When IrAgZn6 (space group Pmm2) is calculated with r2SCAN, the wavelength of the reflectance dip is 460 nm and the dip reflectance is 49 %.